HSE06 gives Ni(i) in diamond cubic silicon (charge state q = 0) (remark: rough, as an atom is too loosely held to be harmonic) a Ni–Si stretching force constant for the 3 nearest Si neighbors of 4.2 eV/Å² and a Ni–Si stretching force constant for the 4th to 6th nearest Si atoms of 3.4 eV/Å².